Calculations on In2PtNi2Sc5 (P4/mbm) with r²SCAN yield a nearest neighbours (Sc–Ni) of 2.55 Å, a nearest neighbours (Sc–Pt) of 2.81 Å and a nearest neighbours (Ni–In) of 2.99 Å.

With r²SCAN, we obtain for Ga2Ir2La (I4/mmm) a formation energy of -0.82 eV per atom.

Calculations on ZnRb2P2Se6 (P-1) with r2SCAN+rVV10 shifted to the HSE06 gap yield a refractive index at 589 nm (at 48° from a) of 2.34, a refractive index at 589 nm (at 26° from b) of 2.45 and a refractive index at 589 nm (at 9° from c) of 2.58.

With r2SCAN+rVV10, we obtain for RbYCuBr6 (P1) a volume of 33.9 Å³ per atom.

Calculations on ZnAs2O4 (P42/mbc) with r²SCAN yield a mean Bader charge (Zn) of 1.41 e, a mean Bader charge (As) of 1.79 e and a mean Bader charge (O) of -1.25 e.

With r²SCAN, we obtain for ScVO4 (P2/c) an electrons per atom (filled shells, Sc 3d) of 1.1, a band centre from the valence band top (filled shells, Sc 3d) of -2.98 eV, an electrons per atom (filled shells, V 3d) of 2.8, a band centre from the valence band top (filled shells, V 3d) of -3.66 eV, an electrons per atom (filled shells, O 2p) of 4.8 and a band centre from the valence band top (filled shells, O 2p) of -2.57 eV.

Calculations on AlGa3PtNi3 (R3) with r²SCAN yield a formation energy of -0.52 eV per atom.

With r²SCAN, we obtain for Zn11In (I41/amd) a field gradient Vzz (In) of -4.57 ×10²¹ V/m², a field gradient's asymmetry (In) of 0.00, a quadrupole coupling size (In) of 85.3 MHz and a highest NQR line (In) of 14.2 MHz.

With r²SCAN, we obtain for AuScSi (P-6m2) a reflectance (450 nm) of 53 %, a reflectance (550 nm) of 51 %, a reflectance (633 nm) of 51 % and a reflectance (650 nm) of 51 %.

With r²SCAN, we obtain for TiCo2Ir (P4/mmm) a shear modulus of 91.1 GPa, a Young's modulus of 239 GPa, a Poisson ratio of 0.31, a density of 11.6 g/cm³, a hydrostatic bulk modulus of 211 GPa and a universal anisotropy index of 2.5.

Calculations on Co2MgF6 (R3) with r2SCAN+U yield a shear modulus of 31.9 GPa, a Young's modulus of 83.2 GPa, a Poisson ratio of 0.30, a density of 3.87 g/cm³, a hydrostatic bulk modulus of 69.7 GPa and a universal anisotropy index of 0.15.

With r²SCAN, we obtain for Al8Fe4Ho (I4/mmm) a resistivity times mean free path along worst axis of 26.3 ×10⁻¹⁶ Ω m² and a spin polarisation of current of 17 %.

Calculations on VCoB3 (Cmcm) with r²SCAN yield an elastic constant (C44) of 241 GPa, an elastic constant (C55) of 213 GPa and an elastic constant (C66) of 214 GPa.

With r²SCAN, we obtain for LaCuOSe (P4/nmm) an electron mass (in the ab plane) of 0.43 m_e and an electron mass (along c) of 3.7 m_e.

With r²SCAN, we obtain for YCo4Sb2 (P42/mnm) a mean Bader charge (Y) of 1.67 e, a mean Bader charge (Co) of -0.04 e and a mean Bader charge (Sb) of -0.76 e.

Calculations on CdSrBaSb2 (Cmc21) with r2SCAN+rVV10 yield an elastic constant (C11) of 82.0 GPa, an elastic constant (C12) of 31.0 GPa, an elastic constant (C13) of 22.8 GPa, an elastic constant (C22) of 63.0 GPa, an elastic constant (C23) of 21.8 GPa and an elastic constant (C33) of 38.7 GPa.